Computed values

Crystal	System	Functional	Remark	Result
F-43m InAs containing 5.6×10²⁰ cm⁻³ of Zn_In defects (3.12% of In sites)	periodic doping, neutral charge state, lattice vectors held at pristine r2SCAN+rVV10 values, SOC off	HSE06 on r²SCAN geometries	this method missed its lab check	calculated hole-induced band gap change in the pristine host (jellium model, equal carrier density) -0.008 eV; optical band gap widening (undoped host, same hole concentration, jellium background) 0.382 eV; optical effective mass of the undoped host with the same number of holes in a jellium background 0.449 m_e; unscreened plasmon energy of the undoped host at matched hole density in a homogeneous neutralizing background 1.31 eV
SnO2 (P42/mnm) with Cl on 3.12% of the O sites (1.7×10²¹ cm⁻³)	periodic array of neutral dopants, at the undoped r2SCAN lattice, site symmetry mm2, no spin-orbit coupling	DFT (r2SCAN)	the same calculation in HSE06 missed its lab check; another form is close in energy, and other methods may prefer it	calculated ΔE$_{g}$ (undoped host, same electron density, jellium background) -0.012 eV; optical band gap widening (undoped host, same electron concentration, jellium background) 1.813 eV; electron optical effective mass (undoped host, same electron concentration, jellium background) 0.453 m_e; unscreened ħω_p (undoped host, same electron count, jellium background) 2.29 eV
P63mc phase of GaN incorporating 1.2×10²¹ Se atoms per cm³ in place of 2.78% of its N atoms	periodic neutral impurities, r2SCAN lattice of the undoped host, spin-orbit coupling neglected	HSE06 on r²SCAN geometries	this method missed its lab check	calculated ΔE$_{g}$ (undoped host, same electron density, jellium background) -0.132 eV; optical band gap widening (undoped host, same electron concentration, jellium background) 1.437 eV; electron optical effective mass (undoped host, same electron concentration, jellium background) 0.436 m_e; unscreened ħω_p (undoped host, same electron count, jellium background) 1.96 eV
4H-SiC (P63mc) with P on 1.56% of the Si sites (7.6×10²⁰ cm⁻³)	periodic array of neutral dopants, site beside 4 C (quasi-cubic), at the undoped r2SCAN lattice, site symmetry 3m, no spin-orbit coupling	DFT (r2SCAN)	the same calculation in HSE06 missed its lab check; another form is close in energy, and other methods may prefer it	calculated ΔE$_{g}$ (undoped host, same electron density, jellium background) -0.006 eV; electron optical effective mass (undoped host, same electron concentration, jellium background) 0.420 m_e; unscreened ħω_p (undoped host, same electron count, jellium background) 1.58 eV
P63mc phase of GaN incorporating 2.7×10²¹ Si atoms per cm³ in place of 6.25% of its Ga atoms	periodic neutral impurities, r2SCAN lattice of the undoped host, spin-orbit coupling neglected	HSE06 on r²SCAN geometries	this method missed its lab check	calculated ΔE$_{g}$ (undoped host, same electron density, jellium background) -0.260 eV; optical band gap widening (undoped host, same electron concentration, jellium background) 2.071 eV; electron optical effective mass (undoped host, same electron concentration, jellium background) 0.590 m_e; unscreened ħω_p (undoped host, same electron count, jellium background) 2.53 eV
MoSe$_{2}$ (2H polytype, P63/mmc) containing 6.7×10²⁰ Cl atoms per cm³ on 2.08% of its Se lattice sites	bulk layered compound, periodic impurities in the neutral charge state, lattice vectors from r2SCAN+rVV10 before doping, SOC off	LAK on r²SCAN+rVV10 geometries	the same calculation in HSE06 missed its lab check	calculated ΔE$_{g}$ (undoped host, same electron density, jellium background) 0.000 eV
Hf-doped β-Ga$_{2}$O$_{3}$ (C2/m, 8.33% of Ga sites substituted, 3.2×10²¹ cm⁻³)	neutral dopant in a periodic supercell, site coordinated by 6 O, undoped r2SCAN lattice parameters, without SOC	TASK on r²SCAN geometries	the same calculation in HSE06 missed its lab check	calculated ΔE$_{g}$ (undoped host, same electron density, jellium background) -0.112 eV; optical band gap widening (undoped host, same electron concentration, jellium background) 1.733 eV; electron optical effective mass (undoped host, same electron concentration, jellium background) 0.593 m_e; unscreened ħω_p (undoped host, same electron count, jellium background) 2.72 eV
ZnO (space group P63mc) with 2.08% Al occupancy of the Zn sites (8.8×10²⁰ Al atoms per cm³)	periodic neutral impurities, r2SCAN lattice of the undoped host, spin-orbit coupling neglected	TASK on r²SCAN geometries	the same calculation in HSE06 missed its lab check	calculated ΔE$_{g}$ (undoped host, same electron density, jellium background) -0.045 eV; optical band gap widening (undoped host, same electron concentration, jellium background) 1.059 eV; electron optical effective mass (undoped host, same electron concentration, jellium background) 0.431 m_e; unscreened ħω_p (undoped host, same electron count, jellium background) 1.68 eV
bismuth-doped Si$_{3}$Ge (P-4m2) containing 7.5×10²⁰ cm⁻³ of substitutional Bi_Si (2.08% of that sublattice)	ordered alloy, periodic array of neutral dopants, site beside 2 Si and 2 Ge, at the undoped r2SCAN lattice, site symmetry mm2, no spin-orbit coupling	DFT (r2SCAN)	the same calculation in HSE06 missed its lab check; another form is close in energy, and other methods may prefer it	calculated ΔE$_{g}$ (undoped host, same electron density, jellium background) -0.001 eV
c-Ge (Fd-3m) containing 1.4×10²¹ In atoms per cm³ on lattice sites (3.12 at.%)	neutral dopants in a periodic supercell, undoped r2SCAN lattice parameters, without SOC, CBM taken at L	DFT (r2SCAN)	the same calculation in HSE06 missed its lab check; the band edge that is followed isn't the host's outermost in this method	calculated hole-induced band gap change in the pristine host (jellium model, equal carrier density) 0.015 eV
P63mc phase of ZnO incorporating 1.2×10²¹ Ge atoms per cm³ in place of 2.78% of its Zn atoms	periodic neutral impurities, r2SCAN lattice of the undoped host, spin-orbit coupling neglected	HSE06 on r²SCAN geometries	this method missed its lab check	calculated ΔE$_{g}$ (undoped host, same electron density, jellium background) -0.243 eV; optical band gap widening (undoped host, same electron concentration, jellium background) 1.733 eV; electron optical effective mass (undoped host, same electron concentration, jellium background) 0.514 m_e; unscreened ħω_p (undoped host, same electron count, jellium background) 2.51 eV
WS$_{2}$ (2H polytype, P63/mmc) containing 7.7×10²⁰ Nb atoms per cm³ on 4.17% of its W lattice sites	bulk layered compound, periodic impurities in the neutral charge state, lattice vectors from r2SCAN+rVV10 before doping, SOC off	TASK on r²SCAN+rVV10 geometries	the same calculation in HSE06 missed its lab check	calculated hole-induced band gap change in the pristine host (jellium model, equal carrier density) 0.005 eV; optical effective mass of the undoped host with the same number of holes in a jellium background 0.761 m_e; unscreened plasmon energy of the undoped host at matched hole density in a homogeneous neutralizing background 1.18 eV